compound & system & method & remark & reaction barrier referenced to the separately adsorbed reactants [eV] \\
\hline
reaction CH$_{3}$C(CH$_{2}$)(O)C(CH$_{2}$)CH$_{2}$* + O* → CH$_{3}$C(CH$_{2}$)(O)C(CH)CH$_{2}$* + OH* on the Ru(10$\bar{1}$1) surface & - & r2SCAN+rVV10//rev-vdW-DF2 & the same calculation in rev-vdW-DF2 missed its lab check & 1.67 \\
the reaction acac* + NH3* → Hacac* + NH2* on Mo(111) & Hacac: acetylacetone (enol), acac: acetylacetonate & RPBE//rev-vdW-DF2 & - & 1.21 \\